Computed values

Formula & Symmetry & System & Theory & Computed band gap Eg [eV] & experiment \\
\hline
BiSeCl & P6₃mc & on the lattice of BiTeCl & DFT (LDA) & 1.10 & - \\
In2GaN3 & P-3m1 & at 20 GPa & PBEsol+D3(BJ) & 0.86 & - \\
HfAuAgZn & F4̄3m & - & SCAN & 0.00 & - \\
In4AlN5 & R3m & - & hybrid DFT (HSE06) & 0.96 & - \\
SrCa₅S₆ & C2/m & - & DFT (r2SCAN) & 2.82 & - \\
Ba2CrTeO6 & Fm-3m & - & DFT (PBEsol) & 0.00 & - \\
ordered PdGe₀.₄Si₀.₆ & P4/mmm & on the lattice of Ru5Ge2Si3 & r2SCAN+rVV10 & 0.00 & - \\
ScRuCoP₂ & I4̄m2 & - & r2SCAN+rVV10 & 0.00 & - \\
TaVWRu & P4mm & - & DFT (PBEsol) & 0.00 & - \\
AlBN₂ & Pmc2₁ & +1% biaxial strain in the (001) plane & r2SCANh & 5.41 & - \\
K2MgH3F & Immm & at 6 GPa & BLYP & 4.09 & - \\
Be2Zn3Se5 & R3m & - & hybrid DFT (HSE06) & 3.05 & - \\
ZrSeH₂ & R3m & - & HSEsol & 0.76 & - \\
In₄S₂Te₃Se & P1 & - & vdW-DF-cx & 0.99 & - \\
Sr₃Ti₂ZrO₉ & P3̄m1 & +2.4% biaxial strain in the (0001) plane & evGW@r2SCAN & 4.50 & - \\
PbLaAgSeTe₂ & Cmcm & - & mBJ & 1.41 & - \\
MgCd₂Zn₂Te₅ & R3m & - & evGW0@r2SCAN & 2.00 & - \\
rhombohedral MoB₂ & - & at 10 GPa & hybrid DFT (HSE06) & 0.00 & MoB2 (hexagonal, P6/mmm) at ambient pressure: band gap 0 eV (metallic, no gap) \\
KCN & Cc & - & hybrid DFT (HSE06) & 7.12 & - \\
Ta2NbIr & Ama2 & - & DFT (PBEsol) & 0.00 & - \\
ottemannite (Sn2S3) & Pnma & - & PBEsol0 & 1.97 & band gap 1.1 eV \\
K₂AlF₅ & P4/mmm & - & sX-LDA & 9.23 & - \\
Co₃Cu & Immm & - & DFT (r2SCAN) & 0.00 & - \\
In4AlAs2Sb3 & Cm & - & B3LYP & 0.34 & - \\
Ga₅P₂As₂Sb & Imm2 & on the lattice of Al5P2As2Sb & hybrid DFT (HSE06) & 1.26 & - \\
ordered Sn₀.₅Si₀.₅O₂ & Cmmm & -1.5% biaxial strain in the (001) plane & GW (G0W0 from r2SCAN) & 4.98 & - \\
CsBiS2 & R3m & - & MN12-SX & 2.00 & CsBiS2 (β, CsSbS2 type, P21/c): band gap 1.43 eV \\
LaLu₃Te₄F₄ & Imm2 & - & DFT (PBEsol) & 0.76 & - \\
Al₄PN₂Sb & P4̄m2 & - & r2SCAN-L & 0.00 & - \\
Y2LuAlS6 & R3 & on the lattice of Y2ScAlS6 & DD-r2SCANH & 3.58 & - \\
WMoSn & I4/mmm & - & DFT (r2SCAN) & 0.00 & - \\
SeTe₂ & P1 & +0.5% biaxial strain in the (001) plane & optB88-vdW & 0.60 & - \\